Simulation summary

r²SCAN run on sulfur on the Al sublattice at the Σ3 (112)[1-10] symmetric tilt grain boundary in NiAl with the CsCl structure, solute coverage of 1.24 nm⁻² finished: shortest S-Ni distance = 2.21 Å, shortest S-Al distance = 2.62 Å, expansion normal to the boundary, relative to the clean one = -0.01 Å